Simulation summary

According to HSE06 hybrid DFT, the neutral point defect Ag_In (5-fold site) in intermetallic Ba₂AgIn₃Sn₄ (P4̄m2) (30-atom cell, from the pure elements) (remark: doubtful: it includes the strain energy of another functional's geometry) has a defect formation energy of -0.4 eV.
At the PET-OMat-S (machine-learned potential) level, a neutral Se vacancy in CrSeBr (P3m1) (27-atom cell, from the pure elements) (remark: doubtful: it includes the strain energy of another functional's geometry) shows a defect formation energy of 2.5 eV.
At the r²SCAN-L level, the neutral point defect V_Ga (site 2 of 2) in indium gallium arsenide InGaAs₂ (I4̄2m) (32-atom cell, from the pure elements) (remark: doubtful: it includes the strain energy of another functional's geometry) shows a defect formation energy of 3.2 eV.
According to PET-OMat-S (machine-learned potential), the neutral point defect V_Ni (site 2 of 3) in iridium palladium nickel silicide IrPd₃Ni₄Si₈ (Cm) (32-atom cell, from the pure elements) has a defect formation energy of 2.0 eV.
At the GGA-PBEsol level, the neutral point defect V_Mg in magnesium yttrium palladium phosphide MgYPd₅P₂ (P4/mmm) (36-atom cell, from the pure elements) shows a defect formation energy of 3.1 eV.
According to rVV10, a neutral Zr vacancy (site 1 of 2) in ZrSe2 (P63/mmc) (36-atom cell, Se-rich) has a defect formation energy of 2.3 eV.
At the r2SCAN meta-GGA level, the neutral point defect Cᵢ in intermetallic Pt₃Cu₈ (C2/m) (33-atom cell, Pt-rich) shows a defect formation energy of 2.4 eV.
At the HSE06 hybrid DFT level, a neutral Ti-on-Zr antisite in ZrTiZn4 (F-43m) (24-atom cell, from the pure elements) (remark: doubtful: it includes the strain energy of another functional's geometry) shows a defect formation energy of 0.3 eV.